Calculated properties

CCHCHCC* dissociation into CHCC* and CHC* on Ru(10-15) by RPBE//rev-vdW-DF2 -> reaction barrier measured from the adsorbed reactant 1.05 eV
SiI(CH3)3* → Si(CH3)3* + I* on Mo(110) by optB88-vdW//rev-vdW-DF2 (remark: the same calculation in rev-vdW-DF2 missed its lab check) -> reaction barrier measured from the adsorbed reactant 0.18 eV, ETS − E(gas-phase reactant) -0.99 eV